DFT results

According to GGA-PBEsol, Rh2O3(II)-type Ga<sub>2</sub>O<sub>3</sub> (+0.5% biaxial strain in the (010) plane) has a frequency of the lowest Γ-point optical mode (negative values denote imaginary frequencies) of 134.0 cm⁻¹.

According to MACE-MPA-0 (machine-learned potential), TaIrPdNi (I-4m2) has a G<sub>H</sub> of 101.6 GPa, a polycrystalline Young's modulus (Hill) of 267.0 GPa, a C<sub>11</sub> of 331.5 GPa, a C<sub>12</sub> of 200.2 GPa, a C<sub>13</sub> of 189.3 GPa and a C<sub>33</sub> of 327.9 GPa.

At the LDA level, Ga<sub>2</sub>Al<sub>3</sub>As<sub>3</sub>Sb<sub>2</sub> (Imm2, #44) (remark: doubtful: it includes the strain energy of another functional's geometry) shows a formation energy per atom of -0.29 eV/atom.

According to r2SCAN+D3(BJ)-ATM, YSbO4 (I41/amd) has a hole effective mass m<sub>h</sub>* harmonically averaged over directions of 1.797 m0.

At the r²SCAN level, Cd2Sn2PSb3 (C2) shows a mean nearest-neighbour (NN) distance of tin for a coordination number of 4 of 2.761 Å.

At the GGA-PBEsol level, orthorhombic YInO<sub>3</sub> (-0.8% biaxial strain in the (010) plane) shows a calculated minimum direct band gap of 2.803 eV.

According to SCAN+rVV10, NaKAuAs (Ama2, #40) has a mean atomic volume of 25.7 Å3/atom.

At the GGA-PBEsol level, LuSc<sub>3</sub>N<sub>2</sub>O<sub>3</sub> (Cm, #8) shows a mean atomic volume of 12.6 Å3/atom.

At the GGA-PBEsol level, Cd<sub>2</sub>Pb<sub>2</sub>SeTe<sub>3</sub> (P3m1, #156) shows an electron effective mass m* of 0.25 m0.

According to r²SCAN, RbKPdBrCl3 (Pm) has a formation energy per atom of -1.59 eV/atom.

At the DD-RSH-CAM level, Ga<sub>2</sub>SiS (I-42d, #122) (-1% uniaxial strain along [100]) (remark: doubtful: the step to a band edge, which was taken from another method's bands, may not hold here) shows a calculated bandgap energy of 2.09 eV.

According to HISS, NbVAu<sub>2</sub> (P4/mmm, #123) has a mean atomic volume of 16.3 Å3/atom.

At the r²SCAN level, ZrNbVN<sub>3</sub> (Cm, #8) (on the lattice of TaNbVN3) shows a λ<sub>ep</sub> of 0.309 and an electron mean free path at 300 K of 4.910 nm.

At the GGA-PBEsol level, AgGaZn<sub>5</sub> (P4/mmm, #123) (remark: without LO-TO splitting) shows a highest-frequency Γ mode without LO–TO splitting of 190 cm⁻¹.

According to GGA-PBEsol, full-Heusler TaFe<sub>2</sub>Al (Fm-3m, #225) (+2.4% biaxial strain in the (110) plane) (remark: without LO-TO splitting) has a highest-frequency Γ mode without LO–TO splitting of 348 cm⁻¹.

At the r²SCAN level, Cu<sub>2</sub>InAlO<sub>4</sub> (C2/m, #12) (remark: doubtful) shows a hole effective mass m<sub>h</sub>* harmonically averaged over directions of 3.222 m0.

At the r2SCAN+rVV10 level, Cu<sub>3</sub>InSb<sub>2</sub> (I4/mmm, #139) (remark: doubtful: it includes the strain energy of another functional's geometry) shows a formation energy per atom of 0.16 eV/atom.

According to LDA, IrPt<sub>2</sub>Al<sub>2</sub> (P-3m1, #164) has an average DOS within approximately ±0.2 eV of the Fermi level of 0.244 states/eV per atom.

According to rev-vdW-DF2, TaSiP (P4/nmm, #129) has a C<sub>33</sub> of 413.2 GPa, a C<sub>44</sub> of 90.05 GPa, a VRH Poisson's ratio of 0.234, a v<sub>L</sub> (polycrystal) of 6.153 km s⁻¹, a S-wave velocity of the polycrystalline material of 3.627 km s⁻¹ and a θ<sub>D</sub> from elastic constants of 482.8 K.

According to mBJ, Rb<sub>2</sub>Na<sub>2</sub>MgZn<sub>3</sub>As<sub>4</sub> (Fmm2, #42) (remark: doubtful) has a hole effective mass m<sub>h</sub>* harmonically averaged over directions of 0.579 m0.

At the r²SCAN level, TiNb<sub>3</sub>C<sub>2</sub> (P3m1, #156) shows a formation energy per atom of -0.64 eV/atom.

At the r2SCAN+D3(BJ) level, ZrPbS<sub>3</sub>Se (Cmc2<sub>1</sub>, #36) shows a formation energy per atom of -1.07 eV/atom.

According to r²SCAN, monoclinic SnAg2SeSTe (Cc, monoclinic) has an electron effective mass m* of 0.07 m0.

At the AM05 level, CdHg<sub>3</sub>STe<sub>3</sub> (Amm2, #38) (+1.6% biaxial strain in the (001) plane) shows an E<sub>strain</sub> of 1.881 meV per atom and a mean biaxial stress (tension positive) of 0.556 GPa.